Computed values

gas-phase electron-impact dissociative ionization e + MoH(CO) → MoH⁺ + CO + 2e
functional: PBE0-D3(BJ)//ωB97X-D3(BJ)
remark: not checked against measurements
thermodynamic threshold energy at 0 K: 8.70 eV

dissociative electron capture by gaseous TeOF₂ to give TeF₂ + O⁻
functional: ωB97M-V//ωB97X-D3(BJ)
remark: not checked against measurements
thermodynamic threshold energy at 0 K: 2.74 eV

gas-phase dissociative electron attachment e⁻ + W(NtBu)2(NMe2)2 → W(NtBu)(NMe2)2 + NtBu⁻
functional: B2GP-PLYP-D3(BJ)//ωB97X-D3(BJ)
remark: not checked against measurements
thermodynamic threshold energy at 0 K: 5.47 eV

ionizing collision of an electron with a free RuH₂(CO)₄ molecule producing RuH(CO)₄ + H⁺ + 2e
functional: r2SCAN-D4//ωB97X-D3(BJ)
remark: not checked against measurements
thermodynamic threshold energy at 0 K: 16.57 eV

the gas-phase dissociative electron attachment e⁻ + InCl2(NSi2H6) → InCl(NSi2H6)⁻ + Cl
functional: ωB97M-V//ωB97X-D3(BJ)
remark: not checked against measurements
thermodynamic threshold energy at 0 K: 0.55 eV

O atom elimination from HONO upon gas-phase electron capture to leave the N(OH)⁻ anion, parent molecule: nitrous acid
functional: r2SCAN-D4//ωB97X-D3(BJ)
remark: not checked against measurements
thermodynamic threshold energy at 0 K: 5.68 eV

gas-phase dissociative electron attachment e⁻ + B(allyl)Me2 → B(allyl)Me⁻ + CH3
functional: ωB97M-V//ωB97X-D3(BJ)
remark: not checked against measurements
thermodynamic threshold energy at 0 K: 2.54 eV

the gas-phase ion-pair formation e⁻ + ZnMe(iBu) → ZnMe⁻ + iBu⁺ (rearranged) + e⁻
functional: B2GP-PLYP-D3(BJ)//ωB97X-D3(BJ)
remark: not checked against measurements
thermodynamic threshold energy at 0 K: 8.64 eV

the gas-phase dissociative electron attachment e⁻ + InH2(NMe3) → InH2⁻ + NMe3
functional: CCSD(T)//ωB97X-D3(BJ)
remark: not checked against measurements
thermodynamic threshold energy at 0 K: -0.57 eV

electron-induced dipolar dissociation of gaseous RuCl(CO) into Cl⁻ and Ru(CO)⁺
functional: PBE0-D3(BJ)//ωB97X-D3(BJ)
remark: not checked against measurements; a ground state's spin is unsure
thermodynamic threshold energy at 0 K: 7.66 eV

gas-phase dissociative electron attachment e⁻ + Rh(MeCp)2 → Rh(MeCp) + MeCp⁻
functional: B2GP-PLYP-D3(BJ)//ωB97X-D3(BJ)
remark: not checked against measurements
thermodynamic threshold energy at 0 K: 2.56 eV

the gas-phase dissociative ionization e⁻ + InH(NH3) → InH + NH3⁺ + 2 e⁻
functional: r2SCAN-D4//ωB97X-D3(BJ)
remark: not checked against measurements
thermodynamic threshold energy at 0 K: 10.35 eV